Computed values

Formula	System	Method	Remark	Result
amorphous indium-zinc oxide (1:2 In:Zn)	In atom (neighbours O at 2.08, 2.08, 2.13, 2.13 and 2.18 Å; nearest metal Zn at 2.98 Å; 3.24 Å from the defect) at interstitial H (charge 0; as H on metal; nearest metals Zn at 1.8 Å, Zn at 1.8 Å, Zn at 1.9 Å, Zn at 2.8 Å and In at 3.2 Å)	LAK on r²SCAN geometries	a learned potential made the glass; the isotropic part lacks core polarization; this form is never the stable one in HSE06	¹¹⁵In isotropic hyperfine coupling constant -40.0 MHz; ¹¹⁵In hyperfine coupling tensor principal component (smallest in magnitude) -39.6 MHz; principal value of A(¹¹⁵In) with the second-largest magnitude -40.0 MHz; strongest principal hyperfine coupling to the indium-115 nucleus -40.4 MHz
vapor-phase (SiH₃)₂O splitting into neutral SiH₃ and SiH₃O fragments	-	PBE0-D3(BJ)//ωB97X-D3(BJ)	not checked against measurements	bond dissociation energy at 0 K 5.21 eV